Calculated properties

DFT (PBEsol) predicts that LaSc5Zn4 in P4/mmm, no. 123 has a density of states within about 0.2 eV of the Fermi level of 1.065 states/eV per atom, a shear modulus (Hill average) of 38.63 GPa, a Young's modulus (Hill average) of 96.65 GPa, an elastic constant C11 of 104.5 GPa, an elastic constant C12 of 47.45 GPa and an elastic constant C13 of 50.07 GPa.